Computed values

Within r²SCAN on HSE06 geometries, silver on the silicon site in 4H-carborundum (4H polytype, charge 0, spin 3/2, on the hexagonal site of Si, about C3v symmetry, nucleus: Si with 4 C at 1.85 to 1.89 Å, 3.13 Å from the atom with the most spin, mean of 3 alike) (remark: the isotropic part lacks core polarization) is found to have an isotropic part of the ²⁹Si hyperfine tensor of 4.74 MHz and a ²⁹Si dipolar hyperfine coupling T (A∥ = a$_{iso}$ + 2T) of -0.31 MHz.
As on Si's site next to Se on Si's site in diamond cubic Si in Fd-3m (charge 0, spin 1/2, about C3v symmetry, nucleus: Si with 4 Si at 2.36 Å, 5.81 Å from the atom with the most spin, mean of 6 alike) was studied in HSE06 (remark: probably depends on the cell's size; the isotropic part lacks core polarization), where its isotropic part of the ²⁹Si hyperfine tensor equals -20.4 MHz and its ²⁹Si dipolar hyperfine coupling T (A∥ = a$_{iso}$ + 2T) equals -0.49 MHz.